Computed values

DFT-r2SCAN gives SnTi3O8 (space group P2/m) a volume of 11 Å^3/atom.